First-principles data

Crystal; Space group; System; Method; Remark; Result
FeNi5; Cmmm; (010) surface, 15.6 Å film; DFT (PBEsol); doubtful; spin polarization near EF -72.16 %
Nb2CoSi2; C2/m, no. 12; substitutional Pt on the Co site, 1 out of 6; HSE06 hybrid DFT; -; mean density of states in a window of roughly ±0.4 eV centred on EF 0.344 states/eV per atom
MoAlSb; -; thin film exposing the (100) face, thickness ~9 Å, Ga replacing the outermost Al atoms; DFT (PBEsol); -; calculated electronic band gap 0.00 eV
ScPtAl; Pnma, no. 62; neutral interstitial Al, calculated in a cell of 24 atoms; DFT (PBEsol); -; mean density of states in a window of roughly ±0.4 eV centred on EF 0.519 states/eV per atom
LaNiGeN; P4/nmm; (100) surface, 5.7 Å film; r2SCAN meta-GGA; -; E_vac − EF 2.94 eV
Sc2CF2 MXene; -; -; r2SCAN meta-GGA; -; cell volume per atom 12.6 A^3/atom
TaZn; P4/nmm; -; r2SCAN meta-GGA; -; "lattice parameter a 3.413 Å; unit cell dimension c 5.693 Å; mass per unit volume 12.34 g/cm³; average nearest-neighbor distance ⟨dNN⟩ 2.757 Å; mean interatomic distance between tantalum and its 10 nearest neighbouring atoms 2.808 Å"
Ga4AlN4P; Imm2, no. 44; neutral vacancy on the P sublattice, 50-atom supercell, referenced to the pure elements; r2SCAN+D3(BJ)+SOC; doubtful: it includes the strain energy of another functional's geometry; E_form -0.09 eV
ordered GaTe0.5Se0.25S0.25; -; neutral vacancy on the Ga sublattice (site 7 of 8) in a sheet, calculated in a cell of 32 atoms; PBEsol+D3(BJ); doubtful; calculated widest DOS gap near the Fermi level EF 0.238 eV
Hf2ZrIr9; P4/mmm; -; WC; -; mean density of states in a window of roughly ±0.4 eV centred on EF 0.751 states/eV per atom
WCl3Br; Immm, no. 71; neutral Cl-on-Br antisite defect, 30-atom supercell, referenced to the pure elements; rev-vdW-DF2; -; E_form -0.29 eV
Mn5Co6Si; Immm, no. 71; -; HSE06 hybrid DFT; -; "mean density of states in a window of roughly ±0.4 eV centred on EF 0.312 states/eV per atom; spin polarization near EF -20.88 %; largest on-site spin moment 3.584 Bohr magnetons"
Y3Ni8Ag; R3m; -; rev-vdW-DF2; -; mean density of states in a window of roughly ±0.4 eV centred on EF 0.845 states/eV per atom
FeCo2Ni2; R-3m, no. 166; (10-11) surface, 8.5 Å thick; EAM (force field); -; surface energy γ 2.06 J m⁻²
Ti2Ta5; I4/mmm, no. 139; (1 0 0) surface, 8.2 Å thick; HSE06 hybrid DFT; -; E_vac − EF 3.57 eV
RhAl8; I4/mmm, no. 139; (1 0 0) surface, 16.8 Å thick; r2SCAN+SOC; -; surface energy γ 1.08 J m⁻²
kotulskite (PdTe); P63/mmc; (10-10) surface, 3.6 Å film; r2SCAN meta-GGA; -; mean density of states in a window of roughly ±0.2 eV centred on EF 0.594 states/eV per atom
ZrCoGe; P4/nmm; (001) surface, 12.8 Å film; vdW-DF2; -; surface energy γ 1.05 J m⁻²
LuCoH3; Cmcm, no. 63; -; r2SCAN+rVV10; -; cell volume per atom 8.4 A^3/atom
Nb3In; Pm-3n; Ti substituting for Nb, 1 in 24; DFT (PBEsol); -; substitution energy -0.25 eV
PtNi2Si3; R3m, no. 160; neutral vacancy on the Si sublattice (site 1 of 3), calculated in a cell of 24 atoms; N12; -; mean density of states in a window of roughly ±0.4 eV centred on EF 0.416 states/eV per atom
Al3In3P2As3Sb; Pmm2, no. 25; -; r2SCAN meta-GGA; -; "hole effective mass (harmonic mean over directions) 0.304 m0; G_Hill 36.05 GPa; Young's modulus E in the Hill approximation 91.65 GPa; energy of mixing ΔE_mix (reference states: In6P2As3Sb and Al6P2As3Sb, both in space group Pmm2) 16.93 meV/atom; Poisson's ratio from the Hill-averaged bulk and shear moduli 0.271; calculated Vickers hardness (empirical relation) 5.444 GPa"
Ge2Si3C3; Pm, no. 6; substitutional B on the Ge site (site 2 of 2), 1 out of 8; PET-OMAD-S (machine-learned potential); -; substitution energy -0.19 eV
YRu6P4; P-6m2, no. 187; neutral P-on-Ru antisite defect (11-fold site), calculated in a cell of 33 atoms; r2SCAN meta-GGA; -; mean density of states in a window of roughly ±0.4 eV centred on EF 0.372 states/eV per atom